According to DD-PBE0 on HSE06 geometries, the Be–vacancy complex (Be_B–V_B) in h-BN (at the measured lattice, charge -1, spin 1/2, about C1 symmetry, nucleus: B with 3 N at 1.42 to 1.50 Å, 4.08 Å from the atom with the most spin) has an a_iso(¹¹B) of 8.99 MHz, a ¹¹B anisotropic hyperfine constant b (A∥ = a + 2b) of 1.40 MHz, a boron-11 quadrupole coupling constant (QCC) of 3.23 MHz and a N↑ − N↓ in the atom's Voronoi cell of 0.007 electrons.